{"formula": "AgZn₂InS₄", "sg": "I4̄2m", "xc": "DFT-r2SCAN", "nearest neighbours (Zn–S) [Å]": 2.35, "nearest neighbours (In–S) [Å]": 2.47, "nearest neighbours (Ag–S) [Å]": 2.53}
{"formula": "HgSn₃SbP", "sg": "P2₁/m", "xc": "r2SCAN+rVV10", "nearest neighbours (Sn–P) [Å]": 2.63, "nearest neighbours (Sn–Sb) [Å]": 3.00, "nearest neighbours (Hg–Sn) [Å]": 3.13}
{"formula": "Y₂Co₁₂P₇", "sg": "P6̄", "xc": "DFT-r2SCAN", "nearest neighbours (Co–P) [Å]": 2.11, "nearest neighbours (Y–P) [Å]": 2.81}
{"formula": "Sc₄Se₃S₂", "sg": "C2/m", "xc": "DFT-r2SCAN", "nearest neighbours (Sc–S) [Å]": 2.51, "nearest neighbours (Sc–Se) [Å]": 2.71}